Calculated properties

crystal & system & functional & remark & infrared intensity per cell for polarization perpendicular to the surface [km/mol] \\
\hline
α-cristobalite SiO$_{2}$(101) slab bearing 4.9 single silanols (≡Si-OH) per square nanometer of surface & band of the rock of CH3 bonded to C (mixed with the C-O stretch of O bonded to Al and C; the 2nd highest in wavenumber of 3 such; one mode per cell) at the reacting site after the step O-SiMe3* + AlMe2(OiPr) → O-AlMe(OiPr)* + SiMe4 (earlier: SiMe3(NMe2) binds at O-H and loses NMe2 as HNMe2), 1.6 nm² surface cell & PBEsol & not checked against measurements; the product may have lower forms & 98 \\